cubic Ta [Im-3m], isolated 0.23 nm thick (110) slab, 1 atomic layer; PBEsol + non-self-consistent spin-orbit coupling on rescaled r2SCAN geometries; Fermi-level DOS per atom: 1.67 states/(eV atom)